Computed values

Task: estimate the r2SCAN result for LiSi₂N₃ (space group Cmc2₁, #36).
Answer: highest phonon frequency 1224 cm-1, highest longitudinal phonon frequency at gamma 1224 cm-1, mean phonon frequency 573 cm-1, Debye temperature of the mean phonon frequency 1099 K, widest phonon gap 22 cm-1 and zero point energy 106.5 meV/atom

Q: What does r2SCAN give for barium yttrium fluoride (Ba₂YF₇) (space group P2₁/c, #14) (at 300 K)?
A: The lattice thermal conductivity is 1.3 W/(m K), the isotopically pure lattice thermal conductivity is 1.3 W/(m K), the lattice thermal conductivity in 100 nm grains is 1.2 W/(m K), the lattice thermal diffusivity is 0.59 mm²/s, the isochoric heat capacity is 2.25 MJ/(m³ K) and the heat capacity weighted anharmonic linewidth percent of frequency is 5.0.

Task: estimate the r2SCAN+rVV10 result for SiTe₂ (space group P2₁/c, #14).
Answer: vibrational free energy (50 K) 30 meV/atom, vibrational free energy (100 K) 23 meV/atom, vibrational free energy (200 K) -3 meV/atom, vibrational free energy (298 K) -39 meV/atom, vibrational free energy (600 K) -192 meV/atom and vibrational free energy (1000 K) -453 meV/atom

Q: What does r2SCAN + spin-orbit coupling give for n-type conduction in In₂GeTe₄ (space group I4̄, #82) (remark: The undoped crystal's own electrons and holes change the coefficient by 10 μV/K or more up to 10¹⁸ per cm³ at 600 K and up to 10¹⁹ at 900 K, and the second set's often at heavier doping and lower temperature too. Those values hang on the gap, and on giving electrons and holes the same relaxation time. r2SCAN usually makes a gap too narrow. HSE06 gives these bands a gap of 0.99 eV)?
A: The highest power factor over relaxation time (300 K) is 18 ×10¹⁰ W/(m K² s), the highest power factor over relaxation time (600 K) is 45 ×10¹⁰ W/(m K² s) and the highest power factor over relaxation time (900 K) is 67 ×10¹⁰ W/(m K² s).

Task: estimate the r2SCAN + spin-orbit coupling result for Ba₂GaSbO (space group P2₁/m, #11) (remark: The undoped crystal's own electrons and holes change the coefficient by 10 μV/K or more up to 10¹⁹ per cm³ at 600 K and up to 10²⁰ at 900 K, and the second set's often at heavier doping and lower temperature too. Those values, of which some even have their sign reversed, hang on the gap, and on giving electrons and holes the same relaxation time. r2SCAN usually makes a gap too narrow. HSE06 gives these bands a gap of 0.51 eV).
Answer: undoped conductivity over relaxation time (best conducting, 300 K) 0.0036 ×10¹⁸ per Ω m s, undoped conductivity over relaxation time (best conducting, 600 K) 0.30 ×10¹⁸ per Ω m s, undoped conductivity over relaxation time (best conducting, 900 K) 1.6 ×10¹⁸ per Ω m s, undoped conductivity over relaxation time (second, 300 K) 0.0019 ×10¹⁸ per Ω m s, undoped conductivity over relaxation time (second, 600 K) 0.16 ×10¹⁸ per Ω m s and undoped conductivity over relaxation time (second, 900 K) 0.80 ×10¹⁸ per Ω m s

Q: What does r2SCAN give for BiGeSbO₆ (space group P3̄1c, #163)?
A: The rms displacement at 298 K (Bi, c) is 0.073 Å, the rms displacement at 298 K (Bi, perpendicular to c) is 0.078 Å, the rms displacement at 298 K (Ge, c) is 0.071 Å, the rms displacement at 298 K (Ge, perpendicular to c) is 0.057 Å, the rms displacement at 298 K (Sb, c) is 0.068 Å and the rms displacement at 298 K (Sb, perpendicular to c) is 0.054 Å.

Q: What does r2SCAN + spin-orbit coupling give for holes in Ba3GeO (space group Pnma) (remark: The undoped crystal's own electrons and holes change the coefficient by 10 μV/K or more up to 10¹⁹ per cm³ at 600 K and up to 10²⁰ at 900 K, and the second set's often at heavier doping and lower temperature too. Those values hang on the gap, and on giving electrons and holes the same relaxation time. r2SCAN usually makes a gap too narrow. HSE06 gives these bands a gap of 0.57 eV)?
A: The Seebeck coefficient at 300 K (doping 1e+18 per cm³) is 566 μV/K, the Seebeck coefficient at 300 K (doping 1e+19 per cm³) is 370 μV/K, the Seebeck coefficient at 300 K (doping 1e+20 per cm³) is 187 μV/K and the Seebeck coefficient at 300 K (doping 1e+21 per cm³) is 59 μV/K.

Q: What does r2SCAN+U and HSE06 give for chromium titanium oxide (CrTiO₃) (space group P1, #1)?
A: The largest shear thickness coupling k2 is 3.2 %, the largest clamped film e31f is 0.87 C/m² and the largest harvesting figure is 6.2 GPa.

Task: estimate the r2SCAN result for Sr3Ga3Ge2TaO14 (space group P321) (at 300 K).
Answer: lattice thermal conductivity within one 100 nm grain (a) 1.3 W/(m K), lattice thermal conductivity within one 100 nm grain (b) 1.3 W/(m K) and lattice thermal conductivity within one 100 nm grain (c) 1.9 W/(m K)

Q: What does r2SCAN+U give for Rb₅LiNiSi₂O₈ (space group C2/c, #15) (at 300 K)?
A: The frequency below which heat is carried (50%) is 74 cm-1 and the frequency below which heat is carried (90%) is 433 cm-1.

Q: What does r2SCAN give for MgPt(BO3)2 (space group R-3) (at 300 K)?
A: The lattice thermal conductivity is 27 W/(m K), the isotopically pure lattice thermal conductivity is 27 W/(m K), the lattice thermal conductivity in 100 nm grains is 14 W/(m K), the lattice thermal diffusivity is 9.9 mm²/s, the isochoric heat capacity is 2.69 MJ/(m³ K) and the heat capacity weighted anharmonic linewidth percent of frequency is 0.55.

Q: What does HSE06 + spin-orbit coupling give for electrons in Bi2In2Se5 (space group P-3m1)?
A: The Seebeck coefficient at 900 K (doping 1e+18 per cm³) is 8 μV/K, the Seebeck coefficient at 900 K (doping 1e+19 per cm³) is 8 μV/K, the Seebeck coefficient at 900 K (doping 1e+20 per cm³) is 5 μV/K and the Seebeck coefficient at 900 K (doping 1e+21 per cm³) is -29 μV/K.

Task: estimate the PBEsol + spin-orbit coupling result for LaRh2Sn2 (space group P4/nmm).
Answer: highest phonon energy 29 meV

Task: estimate the r2SCAN + spin-orbit coupling result for n-type conduction in copper cobalt platinum sulfide (CuCoPtS₄) (space group Imma, #74) (remark: The undoped crystal's own electrons and holes change the coefficient by 10 μV/K or more up to 10¹⁸ per cm³ at 600 K and up to 10¹⁹ at 900 K, and the second set's often at heavier doping and lower temperature too. Those values hang on the gap, and on giving electrons and holes the same relaxation time. r2SCAN usually makes a gap too narrow. HSE06 gives these bands a gap of 1.16 eV).
Answer: Seebeck coefficient at 600 K (doping 1e+18 per cm³) -609 μV/K, Seebeck coefficient at 600 K (doping 1e+19 per cm³) -509 μV/K, Seebeck coefficient at 600 K (doping 1e+20 per cm³) -317 μV/K and Seebeck coefficient at 600 K (doping 1e+21 per cm³) -151 μV/K

Q: What does HSE06 give for CuNi₂(PO₄)₂ (space group P2₁/c, #14)?
A: The electronic permittivity is 3.20, the refractive index is 1.79, the birefringence is 0.072, the reflectance below the gap is 0.080 and the electronic polarisability is 14.3 Å³ per formula unit.

Q: What does r2SCAN give for zircon-type HoPO₄?
A: The highest polar longitudinal frequency is 1189 cm-1.

Q: What does r2SCAN give for KLaSi(CN₂)₄ (space group P2₁2₁2, #18)?
A: The strongest infrared line is 2173 cm-1, the strongest infrared line's intensity is 6675 km/mol, the total infrared intensity is 18429 km/mol and the highest polar longitudinal frequency is 2286 cm-1.

Task: estimate the r2SCAN result for sodalite (Na₄Al₃Si₃O₁₂Cl).
Answer: largest Pockels coefficient 0.13 pm/V, largest n3r 0.41 pm/V, largest n3r over the permittivity along the field 0.09 pm/V and refractive index 1.485
Measurements on it find a refractive index of 1.496 (sodalite, single crystal, at 406 nm, natural, blue).

Q: What does r2SCAN give for Ta2Pd3S8 (space group Pbam)?
A: The highest phonon frequency is 396 cm-1, the mean phonon frequency is 237 cm-1, the Debye temperature of the mean phonon frequency is 455 K, the widest phonon gap is 38 cm-1, the zero point energy is 44.1 meV/atom and the isochoric specific heat at 298 K is 0.305 J/(g K).

Q: What does r2SCAN + spin-orbit coupling give for cadmium zinc oxide (Cd₂ZnO₃) (space group Imm2, #44) (remark: The undoped crystal's own electrons and holes change the coefficient by 10 μV/K or more up to 10¹⁸ per cm³ at 300 K, up to 10²⁰ at 600 K and up to 10²⁰ at 900 K, and the second set's often at heavier doping and lower temperature too. Those values, of which some even have their sign reversed, hang on the gap, and on giving electrons and holes the same relaxation time. r2SCAN usually makes a gap too narrow. HSE06 gives these bands a gap of 1.25 eV)?
A: The undoped Seebeck coefficient (a, 300 K) is -307 μV/K, the undoped Seebeck coefficient (a, 600 K) is -151 μV/K, the undoped Seebeck coefficient (a, 900 K) is -109 μV/K, the undoped Seebeck coefficient (b, 300 K) is -286 μV/K, the undoped Seebeck coefficient (b, 600 K) is -142 μV/K and the undoped Seebeck coefficient (b, 900 K) is -105 μV/K.

Q: What does r2SCAN + spin-orbit coupling give for positive charge carriers (holes) in strontium magnesium hydride (SrMgH₄) (space group Cmc2₁, #36)?
A: The Seebeck coefficient at 900 K (doping 1e+18 per cm³) is 658 μV/K, the Seebeck coefficient at 900 K (doping 1e+19 per cm³) is 461 μV/K, the Seebeck coefficient at 900 K (doping 1e+20 per cm³) is 272 μV/K and the Seebeck coefficient at 900 K (doping 1e+21 per cm³) is 124 μV/K.

Q: What does r2SCAN give for CaLaCu4 (space group Immm)?
A: The phonon-limited resistivity at 300 K is 27.0 μΩ cm.

Q: What does r2SCAN+rVV10 give for ordered InSe₀.₇₅S₀.₂₅ (space group P6₃mc, #186) (at 600 K)?
A: The cubic forces at classical thermal displacements percent of harmonic is 27, the four phonon percent of heat carrying phonons scattering is 24 and the tunnelling percent of conductivity is 2.

Task: estimate the r2SCAN result for indium aluminum tungsten oxide (InAlWO₆) (space group P3̄1c, #163) (at 600 K).
Answer: lattice thermal conductivity 4.1 W/(m K), isotopically pure lattice thermal conductivity 4.1 W/(m K), lattice thermal conductivity in 100 nm grains 3.2 W/(m K), lattice thermal diffusivity 1.2 mm²/s, isochoric heat capacity 3.43 MJ/(m³ K) and heat capacity weighted anharmonic linewidth percent of frequency 3.9